Computed values

Within transition-state theory on optB88-vdW//r²SCAN+rVV10, the reaction O-H* + Hf(NMe2)4 → O-Hf(NMe2)3* + HNMe2 (Hf(NMe2)4 = tetrakis(dimethylamido)hafnium) at a full inhibitor layer of butyltrihydroxysilane (bound by Si(nBu)(OH)3 + H* → SiC4H11O2* + H2O; 2.8 per nm²) on amorphous SiO₂ surface with an OH density of 4.1 nm⁻² (lateral cell area 1.45 nm², under 10 Pa of gas) (remark: not checked against measurements; an unconfirmed saddle; one patch of a glass that a learned potential made; the slab has a lower form; with estimated vibrations) is found to have a log10 of the forward rate constant from the adsorbed state (s⁻¹) at 250 °C of 3.5.
Within transition-state theory on rev-vdW-DF2//r²SCAN+rVV10, the reaction Ru(tmm)(CO)3 → Ru(tmm)(CO)2* + CO (Ru(tmm)(CO)3 = tricarbonyl(trimethylenemethane)ruthenium) at a full inhibitor layer of methanesulfonic acid (bound by MeSO3H + NH2* → CH3SO3* + NH3; 3.4 per nm²) on non-crystalline Si₃N₄ with 4.3 surface NH₂ and 4.3 surface NH per square nanometer (lateral cell area 1.16 nm², under 10 Pa of gas) (remark: not checked against measurements; from a constrained structure, not a true saddle; its edge-sharing tetrahedra may be unusually reactive; one patch of a glass that a learned potential made; the slab has a lower form; with estimated vibrations) is found to have a log10 of the forward rate constant from the adsorbed state (s⁻¹) at 250 °C of -25.4.
Within transition-state theory on ωB97M-V//r²SCAN+rVV10, the reaction O-H* + MoO2Br2 → O-MoOBr2(OH)* on amorphous HfO₂ surface with an OH density of 6.7 nm⁻² (lateral cell area 1.19 nm², under 10 Pa of gas) (remark: r2SCAN+rVV10 missed its lab check on sticking probabilities; one patch of a glass that a learned potential made) is found to have a log10 of the forward rate constant from the adsorbed state (s⁻¹) at 250 °C of 7.5.